Simulation summary

compound & symmetry & case & theory & remark & result & experiment \\
\hline
trigonal Ga2 Ge1 Sb2 Te7 & P$\bar{3}$m1 & on the lattice of Sc2GeSb2Te7 & LDA & - & theoretical bandgap 0.00 eV & - \\
6H-ZnS & - & at 3 GPa & HSE06 & - & theoretical bandgap 3.49 eV & ZnS (6H, P63mc) at ambient pressure: band gap = 3.84 eV \\
rhombohedral Bi1 K1 S1 Se1 & R3m & - & PBEsol & without LO-TO splitting & top zone-centre optical mode 224 cm-1 & - \\
orthorhombic F1 Ge1 La1 N2 & Cmcm & -2.4% uniaxial strain along [100] & PBEsol & without LO-TO splitting & top zone-centre optical mode 956 cm-1 & - \\
trigonal ordered Sn$_{0.125}$Si$_{0.375}$Ge$_{0.5}$ & P3m1 & at 1 GPa & r2SCAN & - & relative volume change -1.323 % & - \\
SnWMoS6 & Cm & +2% uniaxial strain along [010] & SCAN+rVV10 & - & E(ε) − E(0) 4.424 meV atom⁻¹; uniaxial tensile stress (negative in compression) 3.588 GPa & - \\
tetragonal Br1 Cl5 Mn1 Rb2 & I4mm & - & PBEsol+SOC & - & theoretical bandgap 0.80 eV & - \\
chalcopyrite CuGaS$_{2}$ & - & - & HSE06 & - & formation energy from the elements -0.72 eV per atom & - \\